Calculated properties

KAu2UI8 (P-1) | r²SCAN+rVV10 | EFG V_zz (Au): -27.2 ×10²¹ V/m² | η_Q(Au): 0.69
zinc oxide, Cr-for-Zn substitution (Cr_Zn) | r²SCAN with HSE06 band edges (remark: further charges may be stable) | ε(1+/2+) − E_v: 1.78 eV | E_c − ε(1+/2+): 0.74 eV
Sr2PtZn2 (C2/m) | r2SCAN meta-GGA | EFG V_zz (Pt): -11.6 ×10²¹ V/m² | η_Q(Pt): 0.58
BaHfGe2O7 (C2) | r2SCAN meta-GGA | one-dimensional r.m.s. amplitude of vibration of barium atoms at 0 K: 0.037 angstrom | one-dimensional r.m.s. amplitude of vibration of hafnium atoms at 0 K: 0.028 angstrom | one-dimensional r.m.s. amplitude of vibration of germanium atoms at 0 K: 0.034 angstrom | one-dimensional r.m.s. amplitude of vibration of oxygen atoms at 0 K: 0.059 angstrom
2H delafossite silver cobalt oxide | GW (G₀W₀@r²SCAN) | computed VBM–CBM gap: 1.70 eV
KFeF4 (Cmcm) | r²SCAN+SOC | anisotropy constant K: 0.050 MJ/m³ | magnetocrystalline anisotropy energy: 0.028 meV per magnetic atom
Ni2FeSe6 (C2/m) | r²SCAN+rVV10 | (ρλ)_max (worst transport axis): 64.0 ×10⁻¹⁶ Ω m²
orthorhombic cobalt digermanide (110)/tetragonal zinc silicon arsenide (101) interface | r²SCAN+rVV10 | interface dipole Δ: -0.02 eV
A15 V3Ge (Pm-3n) | PBE0 | formation energy: -0.46 eV atom⁻¹ [experimental value: formation enthalpy -141.2 kJ/mol (cubic, 298 K)]
SrFe2P4 (I4/mmm) | r²SCAN+SOC | orbital moment per Fe atom for M ∥ [0 0.02 1]: 0.019 μB | orbital moment μ_L of Fe for spins parallel to the a axis: 0.006 μB
Y3Au3Bi4 (I-43d), H interstitial (H_i) | HSE06 hybrid DFT (remark: further charges may be stable) | ε(1−/1+) − E_v: 0.61 eV | E_c − ε(1−/1+): 0.13 eV
FePd2Pt (P4/mmm) | r²SCAN+SOC | orbital contribution to the Fe magnetic moment with spins oriented along the c axis: 0.064 μB | orbital contribution to the Pd magnetic moment with spins oriented along the c axis: 0.025 μB | orbital contribution to the Pt magnetic moment with spins oriented along the c axis: 0.016 μB | orbital moment μ_L of Fe for spins parallel to the a axis: 0.055 μB | orbital moment μ_L of Pd for spins parallel to the a axis: 0.025 μB | orbital moment μ_L of Pt for spins parallel to the a axis: 0.043 μB
Ru2PdPt3 (P4/mmm) | r²SCAN+SOC | anisotropy constant K: 1.70 MJ/m³ | magnetocrystalline anisotropy energy: 0.47 meV per magnetic atom | μ₀H_a: 18 T | magnetic hardness parameter √(K/(μ₀M_s²)): 6.20 | theoretical (BH)_max: 11 kJ/m³
Cd2GeSiAs4 (I-4), vacancy on the Ge sublattice (V_Ge) | HSE06 hybrid DFT (remark: further charges may be stable) | ε(0/2+) − E_v: 0.25 eV | E_c − ε(0/2+): 0.76 eV
Sc6FeGe2 (P-62m) | r²SCAN+SOC | anisotropy constant K: -0.10 MJ/m³ | magnetocrystalline anisotropy energy: -0.12 meV per magnetic atom
FeRhPdPt (I-4m2) | r²SCAN+SOC | orbital moment μ_L of Pd for spins parallel to the a axis: 0.022 μB | orbital moment μ_L of Pt for spins parallel to the a axis: 0.119 μB
Fe2Rh5Ir2 (P-1) | r2SCAN meta-GGA | η_Q(Fe): 0.33 | EFG V_zz (Ir): 1.96 ×10²¹ V/m² | η_Q(Ir): 0.65 | Ir quadrupolar coupling magnitude: 38.7 MHz | highest Ir NQR frequency: 20.7 MHz
Hf3TiO8 (P-1), Hf-on-Ti antisite (Hf_Ti), under the most favorable growth conditions for the defect | r²SCAN with HSE06 band edges (remark: further charges may be stable; Its formation energy is below zero at every Fermi level, so either the crystal takes up this defect in bulk, or a competing phase that would limit it isn't listed) | formation energy with the Fermi level at midgap: -0.23 eV
SnV3O8 (P1) | r²SCAN+U | computed VBM–CBM gap: 0.95 eV
FeCo4Ga (C2/m) | r²SCAN+SOC | orbital moment per Fe atom for M ∥ [−0.04 0 1]: 0.053 μB | orbital moment μ_L of Fe for b-axis magnetisation: 0.048 μB
germanium/Si0.625Ge0.25Sn0.125 heterojunction (substrate: Ge(001)) | HSE06+SOC (remark: the electron barrier from the first layer into the second missed its lab check) | E_c(Si0.625Ge0.25Sn0.125) - E_c(Ge): -0.202 eV
La3TaN4 (Pmn21) | r2SCAN meta-GGA | normalized first moment of the occupied La 5d projected density of states about the VBM: -3.23 eV | normalized first moment of the occupied La 4f projected density of states about the VBM: -2.71 eV | normalized first moment of the occupied Ta 5d projected density of states about the VBM: -4.65 eV
Co–Ta amorphous alloy (80 at.% Co and 20 at.% Ta) | r2SCAN meta-GGA (remark: a learned potential made the glass; the density missed its lab check) | modulus of elasticity: 164.035 GPa | mean coordination by solid-angle shells: 12.555 | mean bond length by solid-angle shells: 2.596 Å
CsNa2Cu3As2 (R-3m) | r²SCAN shifted to the HSE06 gap | α at 589 nm (direct transitions only): 19 per μm
K6OCl3 (R-3c) | r²SCAN+rVV10 | energy above hull (E_hull): 30 meV per atom | atomization energy per atom: 2.94 eV atom⁻¹ | ρ_calc: 1.94 g/cm3
FePd3Au (C2/c), 197Au Mössbauer spectrum | r2SCAN meta-GGA | quadrupole splitting (QS) at the Au site: -1.02 mm/s | EFG V_zz (Au): -9.28 ×10²¹ V/m² | η_Q(Au): 0.48
amorphous Sr0.9Hf0.1O1.1/silicon stack | r²SCAN with hybrid band edges (remark: a learned potential made the glass; this method failed its lab check) | E_c(Sr0.9Hf0.1O1.1) - E_c(Si): 1.198 eV
monoclinic lanthanum vanadite | r²SCAN+U | elastic shear modulus: 86.7 GPa | modulus of elasticity: 224 GPa | Poisson's ratio (μ): 0.29 | bulk modulus B: 176 GPa | universal anisotropy index A^U: 0.20 | B/G ratio: 2.05
Sc6CrTe2 (P-62m) | r2SCAN meta-GGA | mean spins by Hirshfeld partitioning (Cr): 2.99 μB
CoCrN2 (I-42d) | r²SCAN+SOC | anisotropy constant K: 0.070 MJ/m³ | magnetocrystalline anisotropy energy: 0.0091 meV per magnetic atom | μ₀H_a: 0.64 T | magnetic hardness parameter √(K/(μ₀M_s²)): 1.08 | theoretical (BH)_max: 15 kJ/m³
MgAu2F12 (P-4m2), Au-197 Moessbauer spectrometry | r²SCAN+rVV10 | quadrupole splitting (QS) at the Au site: -1.94 mm/s | EFG V_zz (Au): -18.3 ×10²¹ V/m² | η_Q(Au): 0.02
NaHg2O2I (P6222) | r2SCAN meta-GGA | EFG V_zz (Hg): -60.0 ×10²¹ V/m² | η_Q(Hg): 0.06